Computed values

Y11Sn10(001) (I4/mmm), outermost layer a half-occupied layer of Y, subsurface Sn by r2SCAN meta-GGA -> WF 3.44 eV
SrPtSb (P-6m2), (10-10) surface, ending in half a plane of Sr over Sb by r²SCAN+rVV10 -> WF 3.06 eV
SrAu2Ga2 (P4/nmm), (001) surface, ending in half a plane of Sr over Au by r2SCAN meta-GGA -> WF 2.16 eV
TbMgSn(101) (I4/mmm), outermost layer Mg, subsurface Tb by r2SCAN meta-GGA -> WF 3.59 eV